First-principles data

compound & space group & case & theory & remark & result \\
\hline
monoclinic InVO4 & C2/m & C substituting for O (site 4 of 5), 1 in 16 & DFT (LDA) & - & net spin magnetization integrated over the cell 2 μ_B \\
InGaF6 & R-3 & Cd substituting for In, 1 in 4 & DFT-PBEsol & - & net spin magnetization integrated over the cell 1 μ_B; largest on-site spin moment 0.165 μ_B \\
Na2Nb2Se3S & P3m1 & neutral Na vacancy (next to 3 S and 3 Se), 32-atom cell & HSE12 & doubtful & net spin magnetization integrated over the cell 0.500 μ_B; largest on-site spin moment 0.116 μ_B \\
Al$_7$P$_5$As$_2$ & R3m & neutral Al monovacancy (site 5 of 7), 56 atoms/cell & DFT (LDA) & doubtful: the moment doesn't fit the electron count, so bands are partly filled on this k-mesh & net spin magnetization integrated over the cell 1.196 μ_B; largest on-site spin moment 0.548 μ_B \\
SnGe2C & P-6m2 & neutral C interstitial, 32-atom cell & DFT-PBEsol & doubtful: the run may have ended in a false, metastable or unconverged electronic or spin state & net spin magnetization integrated over the cell 0.497 μ_B \\
RbVOBr$_4$ & C2 & neutral O monovacancy, 28 atoms/cell & r²SCAN+D3(BJ) & - & net spin magnetization integrated over the cell 2 μ_B \\
zinc-blende InP & F-43m & Ir substituting for In, 1 in 16 & DFT (LDA) & doubtful: the moment doesn't fit the electron count, so bands are partly filled on this k-mesh & net spin magnetization integrated over the cell 0.624 μ_B; largest on-site spin moment 0.211 μ_B \\
CsNaPb$_2$Br$_6$ & R3 & neutral Br monovacancy (site 2 of 2), 30 atoms/cell & DFT-PBEsol & - & net spin magnetization integrated over the cell 1 μ_B; largest on-site spin moment 0.255 μ_B \\
NaBeP & P-6m2 & Al substituting for Be, 12.5% Al & DSH & doubtful & net spin magnetization integrated over the cell 0.500 μ_B; largest on-site spin moment 0.020 μ_B \\
orthorhombic magnesium silicon nitride & - & Pd on the Si site, 1 in every 8 substituted & DFT (LDA) & - & net spin magnetization integrated over the cell 2 μ_B; largest on-site spin moment 0.749 μ_B \\
HMnOCl & Cmc21 & Al substituting for Mn, 1 in 8 & DFT-PBEsol & doubtful: the moment doesn't fit the electron count, so bands are partly filled on this k-mesh & net spin magnetization integrated over the cell 4.124 μ_B; largest on-site spin moment 4.194 μ_B \\
Sr$_4$Zr$_4$O$_{11}$ & P1 & Y on the Zr site (site 4 of 4), 1 in every 8 substituted & DFT (r2SCAN) & - & net spin magnetization integrated over the cell 1 μ_B; largest on-site spin moment 0.049 μ_B \\
cubic zinc peroxide & - & Pd on the Zn site, 1 in every 16 substituted & LDA+U & - & net spin magnetization integrated over the cell 1.998 μ_B; largest on-site spin moment 1.148 μ_B \\
Ga$_7$P$_3$As$_3$Sb & Cm & neutral Ga monovacancy (site 6 of 7), 42 atoms/cell & hybrid DFT (HSE06) & doubtful & net spin magnetization integrated over the cell 1 μ_B; largest on-site spin moment 0.314 μ_B \\
Ta$_3$Nb$_2$V$_2$N$_7$ & P3m1 & Bi on the Ta site (site 3 of 3), doped with 16.7% bismuth & hybrid DFT (HSE06) & doubtful & net spin magnetization integrated over the cell 0.251 μ_B; largest on-site spin moment 0.169 μ_B \\
La$_2$VIr$_4$Si$_3$ & P$\bar{4}$m2 & Ge on the Si site (5-fold site), 1 in every 9 substituted & DFT (LDA) & doubtful & net spin magnetization integrated over the cell 0.012 μ_B \\
BaCu$_2$O$_2$ & I4$_1$/amd & Co on the Cu site, 1 in every 12 substituted & DFT (r2SCAN) & - & net spin magnetization integrated over the cell 2 μ_B; largest on-site spin moment 1.805 μ_B \\
LiHFeAsO5 & P-1 & N substituting for O (site 4 of 5), 1 in 20 & BEEF-vdW & not the ground state; doubtful: the moment doesn't fit the electron count, so bands are partly filled on this k-mesh & net spin magnetization integrated over the cell 17.79 μ_B; largest on-site spin moment 4.063 μ_B \\
LaZr2NbO8 & I-4 & neutral Nb-on-Zr antisite (4-fold site), 24-atom cell & DFT-PBEsol & - & net spin magnetization integrated over the cell 1 μ_B; largest on-site spin moment 0.277 μ_B \\
ScBiFe$_2$O$_6$ & Amm2 & neutral O monovacancy (next to 1 Fe), 30 atoms/cell & DFT (r2SCAN) & not the ground state & net spin magnetization integrated over the cell 28 μ_B; largest on-site spin moment 3.821 μ_B \\
Al3B2N5 & R3m & neutral N vacancy (site 2 of 5), 40-atom cell & DFT-PBEsol & doubtful & net spin magnetization integrated over the cell 0.125 μ_B; largest on-site spin moment 0.010 μ_B \\
delafossite CuInO2 & R-3m & Bi substituting for Cu, 1 in 7 & GAM & doubtful: the moment doesn't fit the electron count, so bands are partly filled on this k-mesh & net spin magnetization integrated over the cell 1.477 μ_B; largest on-site spin moment 0.380 μ_B \\
spinel magnesium orthosilicate & - & Sc on the Mg site, 1 in every 8 substituted & r²SCAN+rVV10 & - & net spin magnetization integrated over the cell 1 μ_B; largest on-site spin moment 0.464 μ_B \\
K$_5$CoPoO$_2$ & P4/mmm & Bi on the Po site, 1 in every 4 substituted & r²SCAN+rVV10 & - & net spin magnetization integrated over the cell 9 μ_B; largest on-site spin moment 1.895 μ_B \\
LiSrCuF$_6$ & P312 & O on the F site, 1 in every 18 substituted & v2-sregTM & - & net spin magnetization integrated over the cell 7.011 μ_B; largest on-site spin moment 1.156 μ_B \\
SnI$_2$ (tin diiodide) & C2/m & S on the I site (site 2 of 3), 1 in every 18 substituted & rVV10 & doubtful & net spin magnetization integrated over the cell 0.108 μ_B; largest on-site spin moment 0.014 μ_B \\
Cd$_4$HgZnSe$_6$ & P3m1 & Cu on the Cd site (site 3 of 4), 1 in every 16 substituted & DFT (r2SCAN) & doubtful: the moment doesn't fit the electron count, so bands are partly filled on this k-mesh & net spin magnetization integrated over the cell 0.556 μ_B; largest on-site spin moment 0.187 μ_B \\
Ba$_4$Nb$_2$O$_9$ & P6$_3$/m & Cs on the Ba site (site 3 of 3), 1 in every 8 substituted & DFT (LDA) & - & net spin magnetization integrated over the cell 1 μ_B; largest on-site spin moment 0.228 μ_B \\
BaZn$_2$B$_2$O$_6$ & P$\bar{1}$ & Ag on the Zn site, 1 in every 6 substituted & PBEsol+D3 & - & net spin magnetization integrated over the cell 1 μ_B; largest on-site spin moment 0.341 μ_B \\
FeGaAl & I4mm & neutral Al on the Fe site, 27 atoms/cell & DFT (r2SCAN) & doubtful & net spin magnetization integrated over the cell 0.111 μ_B; largest on-site spin moment 1.160 μ_B \\
InAl$_2$P$_3$ & R3 & neutral P monovacancy (site 3 of 4), 48 atoms/cell & vdW-DF2 & - & net spin magnetization integrated over the cell 0.996 μ_B; largest on-site spin moment 0.047 μ_B \\
Al$_4$GaP$_3$As$_2$ & Cm & neutral As monovacancy (next to 3 Al and 1 Ga), 30 atoms/cell & AK13 & - & net spin magnetization integrated over the cell 1.002 μ_B; largest on-site spin moment 0.288 μ_B \\